formula	system	theory	remark	longest C-N bond length within the adsorbate [Å]	Cu-N bond length within the adsorbate [Å]
Cu(dmap)2 adsorbed on Al-terminated θ-CuAl2(001) precovered with 2.7 CH3CH(CH2)CH3 per nm²	1.83 nm² cell, dmap: 1-dimethylamino-2-propoxide	rev-vdW-DF2	the surface itself rearranges; the layer rearranges into a higher form than its reference, and a lower one may exist; the search may have missed a lower arrangement of the layer	1.49	2.10